Calculations on Cu diffusion along the Σ19 (331)[1-10] symmetric tilt grain boundary in fcc Al with GGA-PBEsol (remark: the same calculation in r2SCAN missed its lab check) yield a relative energy of substitutional Cu, referenced to the most stable Cu state there of 0.14 eV, a ΔE(Cu_Al–V_Al) vs. the lowest-energy Cu configuration there of 0.46 eV and a ΔE_int for Cu (interstitial or interstitialcy, relative to the most stable Cu state there) of 0.00 eV.